DFT results

Within N12-SX, an atomically thin sheet of InPbClI$_{2}$ (Cmcm, no. 63) (3L) is found to have an EA of 2.73 eV. Within PBEsol, a (11$\bar{2}$0) slab of KCuCl$_{2}$ (around 10 Å in thickness, indices relative to the ordered structure's axes, outermost K exchanged for Rb) is found to have an EA of 2.05 eV. Within r²SCAN, a (110) slab of Ga$_{2}$NP (around 9 Å in thickness, indices relative to the ordered structure's axes, outermost P exchanged for Sb) is found to have an EA of 3.67 eV. Within r2SCAN+rVV10, an atomically thin sheet of W$_{3}$MoS$_{7}$Se (Pm, no. 6) (2L) (remark: doubtful) is found to have an EA of 3.98 eV.